{"formula": "Fe", "sg": "Fm-3m", "expt.": "Fe (γ (fcc)): ordered moment 0.7 μB (for Fe, precipitates in fcc copper, 1.5-4.6 K, neutron diffraction)", "xc": "r2SCAN meta-GGA", "remark": "doubtful", "largest single-site spin moment (m_max) [Bohr magnetons]": 2.928}